Simulation summary

Task: estimate the rVV10 result for Zr2TiSe6 in P-3m1.
Answer: density of electronic states g(E) within roughly 0.4 eV on either side of the Fermi level 0.276 states/eV per atom

Task: estimate the LAK result for a neutral He interstitial in Ca5Ge3 in I4/mcm (32-atom cell) (remark: doubtful: the average over energy may be far from the value at the Fermi level itself, and can even change the other way).
Answer: density of electronic states g(E) within roughly 0.4 eV on either side of the Fermi level 0.417 states/eV per atom

Task: estimate the PBEsol result for Zn_S (site 2 of 3) in monoclinic pentavanadium octasulfide (V5S8) in No. 12 (1 in 16) (remark: doubtful: the moment doesn't fit the electron count, so bands are partly filled on this k-mesh).
Answer: density of electronic states g(E) within roughly 0.4 eV on either side of the Fermi level 0.624 states/eV per atom, spin polarization ratio near the Fermi energy 14.56 %, total magnetic moment per cell 2.803 Bohr magnetons and maximum local spin moment 1.337 Bohr magnetons

Q: What does r2SCAN give for Ti3Pd5 in P4/mmm?
A: The density of electronic states g(E) within roughly 0.4 eV on either side of the Fermi level is 0.699 states/eV per atom.

Q: What does PBEsol give for Mg_Ti (11-fold site) in hexagonal SnTi2 in No. 194 (1 in 24)?
A: The density of electronic states g(E) within roughly 0.4 eV on either side of the Fermi level is 0.958 states/eV per atom.

Q: What does r2SCAN give for Ta_Nb (q = 0) (site 2 of 3) in tetragonal Nb6Ta in No. 139 (35-atom cell)?
A: The density of electronic states g(E) within roughly 0.4 eV on either side of the Fermi level is 1.360 states/eV per atom.

Q: What does r2SCAN give for Li substituting for Ga in ZrTiZnGa in I-4m2 (20% Li)?
A: The density of electronic states g(E) within roughly 0.4 eV on either side of the Fermi level is 0.735 states/eV per atom.

Q: What does HSE06 give for monoclinic AgAl4 in No. 12?
A: The density of electronic states g(E) within roughly 0.4 eV on either side of the Fermi level is 0.300 states/eV per atom.

Q: What does HSE06+D3(BJ) give for Hf2TaS5Te in P3m1?
A: The density of electronic states g(E) within roughly 0.4 eV on either side of the Fermi level is 0.269 states/eV per atom.

Task: estimate the HSE06 result for Sr substituting for W in WAl12 in Im-3 (1 in 4).
Answer: density of electronic states g(E) within roughly 0.4 eV on either side of the Fermi level 0.304 states/eV per atom

Q: What does r2SCAN+SOC give for a neutral Ga-on-Zr antisite in ZrNi4Ga in F-43m (24-atom cell)?
A: The density of electronic states g(E) within roughly 0.4 eV on either side of the Fermi level is 0.718 states/eV per atom.

Task: estimate the HSE06 result for V_Pd (q = 0) (next to 8 Pd and 4 Ti) in tetragonal Pd6ScTi in No. 123 (32-atom cell) (remark: doubtful).
Answer: density of electronic states g(E) within roughly 0.4 eV on either side of the Fermi level 0.247 states/eV per atom

Q: What does HISS give for triclinic Ga5Rh2 in No. 2?
A: The density of electronic states g(E) within roughly 0.4 eV on either side of the Fermi level is 0.161 states/eV per atom.

Task: estimate the HSE06+D3(BJ) result for Se_Mo (q = 0) (site 3 of 3) in orthorhombic Mo3ReS4Se4 in No. 25 (24-atom cell).
Answer: density of electronic states g(E) within roughly 0.4 eV on either side of the Fermi level 0.255 states/eV per atom

Task: estimate the r2SCAN result for Cd substituting for Au (site 3 of 4) in Au4In3Sb3 in P3m1 (25% Cd).
Answer: density of electronic states g(E) within roughly 0.4 eV on either side of the Fermi level 0.400 states/eV per atom

Task: estimate the HSE06 result for a neutral Y interstitial in YAl6 in P4/nbm (28-atom cell).
Answer: density of electronic states g(E) within roughly 0.4 eV on either side of the Fermi level 0.319 states/eV per atom